Computed values

ordered In$_{0.2}$Ga$_{0.8}$As (I$\bar{4}$, #82) was studied in DFT-PBEsol, where its average volume per atom equals 23.7 Å³/atom. TaAl$_{2}$PO$_{8}$ (P2, #3) was studied in DFT-PBE, where its average volume per atom equals 9.2 Å³/atom. NiRu (R$\bar{3}$m, #166) ((0001) plane strained biaxially by +1%) was studied in SevenNet-0 (machine-learned potential), where its E$_{strain}$ equals 3.637 meV/atom and its average in-plane normal stress (+ tensile, − compressive) equals 4.572 GPa. Within B3LYP+D3(BJ), zincblende CdTe (F$\bar{4}$3m, #216) is found to have a calculated bandgap energy of 1.89 eV. When it is measured, the band gap is 1.44 eV (β, 300 K). InGa4Sb5 (I-4) was studied in DFT-PBEsol, where its bulk modulus B equals 49 GPa. Mg4SnSiO8 (F-43m) was studied in DFT-PBE (remark: doubtful), where its reciprocal of the direction-averaged inverse hole effective mass equals 3.528 m_e. Within PBE+D3(BJ), AgLaSeTe (R3m, #160) (P = 4 GPa) (remark: doubtful: the cells may differ in a second way, such as a distortion that only some of them made, so their differences needn't come from the stated change) is found to have a lattice parameter a of 4.715 Å, a cell parameter along the c axis of 15.61 Å, a density of 7.515 g/cm3, a mean nearest-neighbor separation of 2.825 Å, a smallest first-neighbour distance of silver of 2.767 Å and a distance from Ag to its farthest first-shell neighbor of 2.767 Å. Within PBE0@PBE, K2Te (Fm-3m) (-0.5% biaxial strain in the (110) plane) is found to have a calculated minimum direct band gap of 3.588 eV. Al$_{3}$PtNi (P3m1, #156) was studied in SevenNet-l3i5 (machine-learned potential), where its C44 equals 42.91 GPa. Within DFT-PBE, HfSi (Cmmm, #65) (remark: without LO-TO splitting) is found to have a highest-frequency Γ mode without LO–TO splitting of 309 1/cm. Within r2SCAN+D3(BJ), ordered NbMoS$_{2.5}$Se$_{1.5}$ (P3m1, #156) ((0001) plane strained biaxially by +2.4%) is found to have an E$_{strain}$ of 15.95 meV/atom and an average in-plane normal stress (+ tensile, − compressive) of 5.419 GPa. VNbTi$_{2}$O$_{8}$ (Pmmm, #47) was studied in DFT-PBEsol, where its N(E) within ~0.4 eV of E$_{F}$ equals 0.417 states/eV per atom, its spin polarization P close to the Fermi level equals 60.72 % and its largest atomic spin magnetic moment equals 1.012 μB. PbBi (P4/mmm) (-1% biaxial strain in the (110) plane) was studied in SCAN, where its calculated bandgap energy equals 0.00 eV. Within PET-OMAD-S (machine-learned potential), ordered Mg$_{0.5}$Zn$_{0.5}$HfO$_{3}$ (R3, #146) ((0001) plane strained biaxially by -1.6%) is found to have an average volume per atom of 11.2 Å³/atom. Within SevenNet-l3i5 (machine-learned potential), TiScO$_{3}$ (R$\bar{3}$c, #167) is found to have an average volume per atom of 11.1 Å³/atom. Within PBE+D3(BJ), Ca$_{2}$P (R$\bar{3}$m, #166) ((0001) plane strained biaxially by -1%) is found to have a N(E) within ~0.2 eV of E$_{F}$ of 0.644 states/eV per atom, an average band velocity magnitude at E$_{F}$ of 2.882 10⁵ m/s, an E$_{strain}$ of 1.482 meV/atom and an average in-plane normal stress (+ tensile, − compressive) of -0.734 GPa. Within DFT-PBEsol, hexagonal La2O3 (P-3m1) (+1.5% biaxial strain in the (10-10) plane) is found to have a cell parameter along the c axis of 6.127 Å, a density of 6.698 g/cm3, a mean nearest-neighbor separation of 2.406 Å, a smallest first-neighbour distance of lanthanum of 2.348 Å, a distance from La to its farthest first-shell neighbor of 2.753 Å and an ε$_{⊥}$ (normal to the (10$\bar{1}$0) plane) of -1.616 %. In experiments on unstrained La2O3 (hexagonal, P-3m1), a = 3.937, c = 6.13 Å and the density is 6.51 g/cm³ (X-ray). Within optB88-vdW, PtCoPd$_{2}$Ge$_{4}$ (Pm, #6) is found to have an E$_{f}$ of -0.37 eV per atom. Within DFT-PBEsol, NbVN2 (P-6) is found to have a N(E) within ~0.4 eV of E$_{F}$ of 0.176 states/eV per atom, a G$_{Hill}$ of 235.7 GPa, a Hill-averaged Young's modulus of 574.4 GPa, a C11 of 608.2 GPa, a C12 of 220.9 GPa and a C13 of 142.2 GPa. K$_{2}$SeBr$_{6}$ (Fm$\bar{3}$m, #225) (-0.5% uniaxial strain parallel to [110]) was studied in DFT-r2SCAN (remark: doubtful), where its reciprocal of the direction-averaged inverse hole effective mass equals 1.070 m_e. In$_{2}$PtLi (Fm$\bar{3}$m, #225) was studied in DFT-PBE, where its N(E) within ~0.2 eV of E$_{F}$ equals 0.251 states/eV per atom, its average band velocity magnitude at E$_{F}$ equals 10.87 10⁵ m/s, its G$_{Hill}$ equals 29.96 GPa, its Hill-averaged Young's modulus equals 80.36 GPa, its C11 equals 101.3 GPa and its C12 equals 75.69 GPa. anatase-type ZrO$_{2}$ (+3% strain along [001], no Poisson relaxation) was studied in HSE06@PBE, where its calculated bandgap energy equals 5.94 eV. Measurements on unstrained ZrO2 (phase not stated) find a band gap of 5.8 eV. Mg3ZnO4 (C2/m) was studied in rigid-ion Morse (force field), where its average volume per atom equals 9.4 Å³/atom. B1 GeC ((001) plane strained biaxially by -3%) was studied in GFN1-xTB (tight binding), where its minimum optical phonon frequency ω$_{min}$ at the Γ point (imaginary modes negative) equals -401.9 1/cm. Within DFT-PBEsol, Al$_{9}$PdRhEu (P$\bar{6}$m2, #187) is found to have an E$_{f}$ of -0.45 eV per atom. Within DFT-r2SCAN, CaCu5-type Pt$_{5}$Sr (constrained to the CaPt$_{5}$ lattice) is found to have a N(E) within ~0.2 eV of E$_{F}$ of 0.527 states/eV per atom. AlInN2 (Pmma) was studied in HSE06@PBE, where its calculated minimum direct band gap equals 1.659 eV. In experiments on Al0.5In0.5N (alloy, wurtzite, P63mc), the optical gap is 2.56 eV (film, sputtered on sapphire, degenerate n-type 10^20-10^21 cm-3, Burstein-Moss shifted). B2Al2Sb3As (R3m) was studied in DFT-PBE, where its E$_{f}$ equals 0.31 eV per atom. Within PET-OMAD-S (machine-learned potential), ordered GaP$_{0.4}$As$_{0.4}$Sb$_{0.2}$ (I$\bar{4}$m2, #119) ((001) plane strained biaxially by +3.6%) is found to have an average volume per atom of 23.4 Å³/atom. A two-dimensional structure of PbGeCTe (under an in-plane biaxial strain of +2%) was studied in DFT-PBE (remark: doubtful), where its E$_{vac}$ − E$_{F}$ equals 3.35 eV. Within DFT-PBEsol, CuInO (P$\bar{4}$2m, #111) is found to have a lattice parameter a of 4.280 Å, a cell parameter along the c axis of 11.05 Å, a density of 6.380 g/cm3 and a mean nearest-neighbor separation of 1.995 Å. Within PET-OMAD-S (machine-learned potential), pyrochlore Sn$_{2}$La$_{2}$O$_{7}$ is found to have an average volume per atom of 14.0 Å³/atom.